{"compound": "F-covered Al(110) at a coverage of 1.1 F atoms/nm², starting from the clean surface", "system": "reaction 1/2 F2(g) → F(surface), 0.90 nm² supercell", "method": "RPBE//r2SCAN+rVV10", "remark": "r2SCAN+rVV10 missed its lab check", "average reaction energy from zero to this coverage [eV]": -4.16}
{"compound": "freestanding ZrO2 membrane with (001) faces and 8 cation layers, derived from the polar oIII polymorph (Pca2_1)", "system": "uncapped film with its in-plane lattice relaxed, polar direction c, areas of the unrelaxed cut, sides named by that cut's polarization", "method": "r2SCAN+rVV10", "remark": "not checked against measurements; the film left that phase as it relaxed, and what it became depends on the search", "cation layer 7 effective coordination number (layers numbered from the +P face)": 6.1, "cation layer 8 effective coordination number (layers numbered from the +P face)": 4.9}
{"compound": "phosphorus substituted on the Al sublattice at the symmetric (112)[1-10] tilt grain boundary in θ-CuAl2", "system": "solute coverage 1.21 atoms/nm²", "method": "DFT-PBEsol", "remark": "not checked against measurements; may include another fault beside the boundary; a lower structure may exist", "segregation energy from the same sort of site in bulk CuAl2 (negative if bound) at the most stable site [eV]": -0.28}
{"compound": "OSG (SiCOH) with a Si-CH2-Si to Si-O-Si ratio of 1:3 (Si32C16O48H32 cell)", "system": "reaction Si-C + H2 → Si-H + H-C of one molecule with one Si-C bond, single typical site: bond length 1.87 Å, Si under attack with 1 O and 3 C neighbors, departing C with 2 H and 2 Si neighbors and angles to the bond of 109°, 110° and 116°", "method": "r2SCAN on r2SCAN+rVV10 geometries", "remark": "barely checked against measurements; the glass is a bond-switching model; other bonds change too; probably about 0.2 eV too low, to judge by coupled cluster on molecules", "transition-state energy relative to the gas-phase molecule and pristine glass [eV]": 3.15, "barrier to reaction from the molecule's energetically most favourable state beside the bond [eV]": 3.15}
{"compound": "aluminium nitride", "space_group": "P6_3mc, No. 186", "system": "N vacancy at the threading screw dislocation (TSD) with b = c, b = [0001], u = [0001], lowest-energy core of those found, linear defect density 1/(10.0 Å)", "method": "HSE06 on r2SCAN geometries", "remark": "the same calculation in r2SCAN missed its lab check in Si", "binding energy to the dislocation in charge state +1 (positive = attractive) [eV]": 3.58, "binding energy to the dislocation in charge state 0 (positive = attractive) [eV]": 4.52, "binding energy to the dislocation in charge state -1 (positive = attractive) [eV]": 5.93}
{"compound": "the gas-phase reaction [Ga(NEtMe)3]2 → 2 Ga(NEtMe)3", "method": "a collision-limit estimate on ωB97M(2)//PBE0-D3(BJ)", "remark": "not checked against measurements", "upper bound on log10(k∞/s⁻¹) at 200 °C": 3.4, "upper bound on log10(k∞/s⁻¹) at 300 °C": 6.6, "upper bound on log10(k∞/s⁻¹) at 400 °C": 8.8}
{"compound": "gas-phase dissociative ionization e⁻ + GeMeF → GeMe⁺ + F + 2 e⁻", "method": "r2SCAN-D4//ωB97X-D3(BJ)", "remark": "not checked against measurements", "thermodynamic energy threshold E_thr at 0 K [eV]": 12.56}
{"compound": "Re at a Σ3(110) twist GB in bcc Mo", "system": "one solute per 0.84 nm² of GB, occupying the Mo site that is most compressed", "method": "DFT-r2SCAN", "remark": "this method missed its lab check", "impurity segregation energy with respect to the substitutional position in bulk Mo (negative = attractive) [eV]": -0.06}
{"compound": "individual Li atom on a free-standing 1H-MoTe2 membrane with a single-atom Mo vacancy", "method": "RPBE on r2SCAN+rVV10 geometries", "remark": "the same calculation in r2SCAN+rVV10 missed its lab check", "E_b at the lowest-energy site, relative to the free atom (positive = bound) [eV]": 2.87, "transition-state energy for penetration relative to the free atom [eV]": -1.71, "energy relative to an adatom on the pristine sheet at its deepest site [eV]": -1.84, "saddle-point energy for permeation through the sheet, relative to an adatom on the pristine sheet [eV]": -0.69}
{"compound": "amorphous Si3N4 with 4.3 NH2 and 4.3 NH per nm²", "system": "MoO2Cl2 adsorbed on a full inhibitor layer of 1,2-ethanedithiol (bound by ethanedithiol + NH2* → C2H5S2* + NH3; 3.4 per nm²), less one molecule per cell,, 1.16 nm² cell, gas at 10 Pa", "method": "transition-state theory on optB88-vdW//r2SCAN+rVV10", "remark": "not checked against measurements; one patch of a glass that a learned potential made; the reference layer relaxed to a lower form; the slab has a lower form; with estimated vibrations", "lg θ_eq for molecular adsorption at 400 °C, with no reactions considered": -8.1}
{"compound": "clean monoclinic HfO2(-111)", "system": "ordered monolayer of the thiol C4H10S (R-SH → RS* + H*, R = butyl, H* on a surface anion)", "method": "BEEF-vdW on rev-vdW-DF2 geometries", "remark": "not checked against measurements; a small difference, which magnifies errors; at one density or more, protons moved, so the layer isn't quite the equation's product", "differential reaction energy per molecule from 2.29 to 4.58 molecules/nm² (negative = favorable) [eV]": -0.6}
{"compound": "AlI3 adsorbed on Al/Co-terminated CoAl(110)", "method": "r2SCAN+rVV10//rev-vdW-DF2", "remark": "the same calculation in rev-vdW-DF2 missed its lab check; an adsorbate has partly split; the slab's lower magnetic state isn't used", "binding energy to the surface (negative if bound) [eV]": -3.90, "formation energy E_f with respect to solid aluminum and gaseous HI and H2 [eV]": -6.74}